| Formula | Symmetry | Theory | Enthalpy of formation [eV/atom] | experimental value |
|---|---|---|---|---|
| Tl2BaSnTe4 | Pnma | r2SCAN+rVV10 | -0.69 | - |
| TlBiO2 | R3m | rev-vdW-DF2 | -0.97 | - |
| BeIrSbS2 | Pca21 | r2SCAN+rVV10 | -0.80 | - |
| ScBeSi | P63/mmc | r2SCAN+rVV10 | -0.64 | - |
| MnOsAl3 | P4/mmm | r²SCAN | -0.39 | - |
| PdSiS | P213 | r2SCAN+rVV10 | -0.54 | - |
| InGaTe2 | R3m | HSE06+D3 | -0.36 | - |
| Sc2Ti2O7 | C2/m | HSE | -3.39 | - |
| tetragonal CsReO4 | I41/a | PBE0 | -1.90 | CsReO4 (Pnma): formation enthalpy -1076 kJ/mol, or -1.859 eV/atom (298 K) |
| Y2W3O12 | P21/c | r²SCAN | -2.81 | Y2W3O12 (Pbcn): formation enthalpy -4740 kJ/mol |
| NaMg7Fe4H24 | P-43m | r²SCAN | -0.27 | - |
| Sc3CO2 | Immm | r²SCAN | -2.56 | - |
| MgCo2ZnIn4 | Pnnm | r²SCAN | -0.05 | - |
| AlSi2C2N | P3m1 | r2SCAN+rVV10 | -0.73 | - |
| FeB | P-6m2 | r²SCAN | 0.06 | FeB (orthorhombic, Pnma): formation enthalpy -71.1 kJ/mol (298.15 K) |
| PtSn3S8 | P-3m1 | HSE06+D3 | -0.50 | - |
| TlPbF3 | R3m | r2SCAN+rVV10 | -2.25 | - |
| ScInSe2 | R-3m | vdW-DF-cx | -1.22 | - |
| Zn2SiO4 | I-42d | r²SCAN | -2.25 | Zn2SiO4 (R-3): formation enthalpy -1636.7 kJ/mol, or -2.4233 eV/atom (298 K) |
| Sc4Mo5C9 | C2/m | r²SCAN | -0.39 | - |
| CuAsTeSe | Pnma | HSEsol | -0.13 | - |
| Y2CF2 | P63mc | r²SCAN | -2.69 | - |
| Fe6GeSi | P4/mmm | r²SCAN | -0.11 | - |
| TlSb2O6 | P42/mnm | r²SCAN | -1.26 | - |